DFT results

According to r²SCAN+rVV10, a single Mo adatom on the Co(0001) surface whose outermost layer is one-quarter Sn (remark: not checked against measurements; the adatom is metastable, as it's lower once it enters or rearranges the surface; the program warned about an electronic state; the added element's arrangement is assumed) has an E$_a$ for exchange with a surface atom of 1.444 eV.

At the r²SCAN+rVV10 level, a single Cu adatom on the W(110) surface whose outermost layer is one-quarter Bi (remark: not checked against measurements; the adatom is metastable, as it's lower once it enters or rearranges the surface; probably depends on the cell's size; the added element's arrangement is assumed) shows an E$_a$ for exchange with a surface atom of 0.827 eV.

At the r²SCAN+rVV10 level, a single Pd adatom on a pseudomorphic Pd monolayer on Cu(111) (remark: not checked against measurements; the adatom is metastable, as it's lower once it enters or rearranges the surface; the added element's arrangement is assumed) shows an E$_a$ for exchange with a surface atom of 0.876 eV.

According to PBEsol, a single adsorbed Ir atom on Ir(111) surface-alloyed with Bi to 25% of the top layer (remark: not checked against measurements; the adatom is metastable, as it's lower once it enters or rearranges the surface; it may sink or react before it hops; the added element's arrangement is assumed) has an E$_a$ for exchange with a surface atom of 0.309 eV.

According to RPBE, a single Cu atom adsorbed on a pseudomorphic Ag bilayer on Mo(110) (remark: not checked against measurements; the added element's arrangement is assumed) has an E$_a$ for exchange with a surface atom of 0.391 eV.

At the r²SCAN+rVV10 level, a single Mo adatom on the Ta(110) surface whose outermost layer is one-quarter Si (remark: not checked against measurements; a lower route may have been missed; the added element's arrangement is assumed) shows an E$_a$ for exchange with a surface atom of 1.042 eV.

According to r²SCAN+rVV10, a single Ru adatom on Nb(100) (remark: this method missed its lab check on barriers) has an E$_a$ for exchange with a surface atom of 1.746 eV.